Computed values

| Crystal | Space group | System | Functional | Remark | Result |
|---|---|---|---|---|---|
| triclinic Pr$_5$Si$_2$O$_8$(SeO$_3$)$_3$F | P$\bar{1}$, #2 | point defect $\mathrm{S_{F}}$, in the growth environment that most promotes this defect | r2SCAN with HSE06 band edges | further charges may be stable | formation energy with Fermi level at valence band top (charge +3) -0.48 eV; formation energy with Fermi level at valence band top (charge +2) 1.08 eV; formation energy with Fermi level at valence band top (charge +1) 2.86 eV; formation energy with Fermi level at valence band top (charge 0) 5.60 eV; formation energy with Fermi level at valence band top (charge -1) 7.54 eV |
| Y4Al2O9 | P21/c | Er on Y's site, site 4e at 0.02 0.1 0.31, in the growth that favours it most | r2SCAN with HSE06 band edges | - | formation energy with Fermi level at valence band top (charge 0) 0.12 eV |